Simulation summary

Q: What does r2SCAN+U give for LaBiFe2O6 (R3)?
A: The largest d33 over all crystal orientations is 18.1 pC/N, the maximum longitudinal piezoelectric constant e33 is 3.59 C m⁻², the largest transverse piezoelectric stress coefficient e31,f of a film clamped in plane is 1.59 C m⁻², the hydrostatic piezoelectric strain constant is 18.5 pC/N, the minimum principal strain per unit electric field along the polar axis is 0.4 pC/N and the largest shear piezoelectric strain constant is 29.6 pC/N.